DFT (r2SCAN) predicts that a neutral Ta vacancy in TaPd9Ga2 (P4/mmm) (48-atom cell, from the pure elements) (remark: doubtful) has a ΔEf of 3.31 eV.

PET-OMat-S (machine-learned potential) gives the neutral Vac_Sr defect in Ba2SrIn (P4mm) (32-atom supercell, elemental reference states) a ΔEf of 1.45 eV.

DFT (PBEsol) predicts that the neutral Vac_Fr defect in Fr2KRuF6 (Fm-3m) (30-atom supercell, elemental reference states) has a ΔEf of 2.56 eV.

DFT (r2SCAN) gives the neutral Ar_i defect in CaCu5-type SrPt5 (Sr-rich environment, 36 atoms per supercell) a ΔEf of 4.05 eV.

hybrid DFT (HSE06) predicts that the neutral Bi_i defect in BaOsBiO6 (P312) (27-atom supercell, elemental reference states) (remark: doubtful: it includes the strain energy of another functional's geometry) has a ΔEf of 0.25 eV.

SOGGA predicts that a neutral He interstitial in AuAg (P-3m1) (36-atom cell, Au-rich) (remark: doubtful: it includes the strain energy of another functional's geometry) has a ΔEf of 2.82 eV.

DFT (PBEsol) predicts that a neutral Si vacancy in TiNbSi2As2 (P4mm) (24-atom cell, from the pure elements) has a ΔEf of 2.41 eV.

DFT (PBEsol) predicts that a neutral Co-on-W antisite in WCo2Ga (P4/mmm) (32-atom cell, from the pure elements) has a ΔEf of 0.60 eV.

DFT (LDA) gives a neutral P vacancy in Y2InP (R-3m) (28-atom cell, from the pure elements) (remark: doubtful: it includes the strain energy of another functional's geometry) a ΔEf of 4.26 eV.

hybrid DFT (HSE06) predicts that a neutral Ge-on-Pd antisite in Sc2Pd2Ge3 (P21/m) (28-atom cell, from the pure elements) (remark: doubtful: it includes the strain energy of another functional's geometry) has a ΔEf of 2.12 eV.

MACE-MPA-0 (machine-learned potential) predicts that the neutral Cr_i defect in Cr2Ta2C3 (P-1) (35-atom supercell, elemental reference states) has a ΔEf of 3.76 eV.

PET-OMat-S (machine-learned potential) gives the neutral Zr_Hf defect in ordered Hf0.5Zr0.5Ge (R-3m) (28-atom supercell, elemental reference states) a ΔEf of -0.32 eV.

r2SCAN+SOC predicts that a neutral Ge vacancy (next to 1 Ge, 4 Si and 5 W) in W3MoGe4Si4 (P4mm) (48-atom cell, from the pure elements) (remark: doubtful: it includes the strain energy of another functional's geometry) has a ΔEf of 1.63 eV.

DFT (r2SCAN) predicts that the neutral Vac_Ge defect (4-fold site) in Ca2AgZn4Ge3 (P-4m2) (30-atom supercell, elemental reference states) (remark: doubtful: it includes the strain energy of another functional's geometry) has a ΔEf of 2.09 eV.

DFT (LDA) gives the neutral Vac_Ga defect (site 1 of 6) in ordered Ga1.5Al0.5NSb (P1) (32-atom supercell, elemental reference states) (remark: doubtful: it includes the strain energy of another functional's geometry) a ΔEf of 1.19 eV.

DFT (r2SCAN) gives a neutral S vacancy (next to 2 Nb and 1 Ni) in NiNb2S6 (C2/m) (27-atom cell, from the pure elements) (remark: doubtful: it includes the strain energy of another functional's geometry) a ΔEf of 2.27 eV.

DFT (r2SCAN) predicts that a neutral Cd vacancy in CdZn2O3 (Cc) (36-atom cell, from the pure elements) has a ΔEf of 5.09 eV.

PET-OMat-S (machine-learned potential) gives the neutral H_i defect in Ca2PdIn (P4/mmm) (32-atom supercell, elemental reference states) (remark: doubtful: it relaxed to a cell whose proportions differ from the given one's by over 8%) a ΔEf of -0.42 eV.

AM05 gives the neutral Ba_Rb defect in RbBaHgBi (F-43m) (32-atom supercell, elemental reference states) (remark: doubtful) a ΔEf of -0.77 eV.

DFT (r2SCAN) predicts that the neutral Vac_O defect (2-fold site) in La2Zr2O5Te2 (I4/mmm) (33-atom supercell, elemental reference states) has a ΔEf of 6.71 eV.

r2SCAN+D3(BJ)-ATM gives the neutral Vac_La defect in ordered LaAg2In0.5Ga1.5 (P-4m2) (30-atom supercell, elemental reference states) a ΔEf of 4.04 eV.

DFT (PBEsol) predicts that the neutral Vac_N defect (site 4 of 7) in Y2Sc4InN7 (Imm2) (28-atom supercell, elemental reference states) has a ΔEf of 3.60 eV.

DFT (r2SCAN) gives the neutral Cu_i defect in ordered In0.75Al0.25P0.5As0.5 (C2) (32-atom supercell, elemental reference states) (remark: doubtful) a ΔEf of 1.87 eV.

optPBE-vdW predicts that the neutral Se_Bi defect (site 2 of 2) in Bi2Se3 (P21/m) (Se-rich environment, 40 atoms per supercell) (remark: doubtful: it includes the strain energy of another functional's geometry) has a ΔEf of 1.04 eV.

DFT (r2SCAN) predicts that the neutral Al_Ti defect in Hf4Ti2Al3C3 (C2/c) (24-atom supercell, elemental reference states) has a ΔEf of 2.19 eV.

SevenNet-0+D3(BJ) (machine-learned potential) gives the neutral Vac_Cd defect (site 1 of 2) in PbCd2Se3 (C2/c) (36-atom supercell, elemental reference states) a ΔEf of 1.64 eV.

MACE-MPA-0 (machine-learned potential) gives the neutral Li_P defect in LiEuPSe4 (Ama2) (28-atom supercell, elemental reference states) a ΔEf of 0.00 eV.

DFT (r2SCAN) gives the neutral Ba_i defect in ordered Ba0.5Ca0.5AuAs (P-3m1) (24-atom supercell, elemental reference states) (remark: doubtful: a label or description may not fit the structure that was computed) a ΔEf of 2.40 eV.

vdW-DF2 predicts that a neutral Li-on-Ta antisite in LiTaCoAl (F-43m) (32-atom cell, from the pure elements) (remark: doubtful) has a ΔEf of 1.30 eV.

DFT (PBEsol) predicts that the neutral Vac_Al defect (next to 4 P) in Al8NP7 (P-4m2) (64-atom supercell, elemental reference states) has a ΔEf of 4.76 eV.

GAM predicts that the neutral Cu_i defect in K2AlH5 (P4/mmm) (32-atom supercell, elemental reference states) (remark: doubtful: it includes the strain energy of another functional's geometry) has a ΔEf of 2.06 eV.

DFT (r2SCAN) gives the neutral Vac_S defect (site 3 of 4) in ordered SnSSe0.75Te0.25 (Pm) (24-atom supercell, elemental reference states) (remark: doubtful: it includes the strain energy of another functional's geometry) a ΔEf of 1.44 eV.